Computed values

We ran MEAM (force field) on CoNi5 [P4/mmm] (-1.6% uniaxial strain along [110]) and found that its energy relative to the unstrained cell is 1.421 meV/atom and its uniaxial stress, positive in tension is -2.573 GPa.
We ran MACE-MPA-0 (machine-learned potential) on NiAs-type magnesium telluride (+3% shear strain between [1-100] and [11-20]) and found that its energy relative to the unstrained cell is 1.621 meV/atom and its shear stress is 0.651 GPa.
When O2 Sc2 Se1 [P-3m1, #164] (-3% uniaxial strain along [0001], other dimensions held) is calculated with PBEsol, the energy relative to the unstrained cell is 10.35 meV/atom and the uniaxial stress, positive in tension is -7.763 GPa.
When Au1 Ge1 Sc1 [F-43m, #216] (+1.6% uniaxial strain along [111]) is calculated with r2SCAN, the energy relative to the unstrained cell is 2.338 meV/atom and the uniaxial stress, positive in tension is 2.413 GPa.